Simulation summary

compound	space group	case	functional	remark	result
LaCaBa (1 0 0) surface	#129	5.9-Å-thick slab	GGA-PBEsol	doubtful	density of states within about 0.2 eV of the Fermi energy 1.794 states/eV per atom
Ruddlesden–Popper Ti2Sr3O7	-	molybdenum at the titanium position (Mo_Ti), 1 out of 4	LDA+U	doubtful: the moment doesn't fit the electron count, so bands are partly filled on this k-mesh	net spin magnetization integrated over the cell 1.299 μ_B; maximum local spin moment 0.658 μ_B
Pb4SSeTe2	R-3m	Cl substituting for Se, 1 in 4	HSE06	-	calculated max. energy gap near EF 0.774 eV; calculated energy of the lowest unoccupied state relative to the highest occupied state 0.000 eV
Heusler InCu2Ti	-	neutral copper antisite on the indium site (Cu_In), 32-atom cell, chemical potentials of the pure elements	MS1	doubtful: it includes the strain energy of another functional's geometry	energy of formation 0.32 eV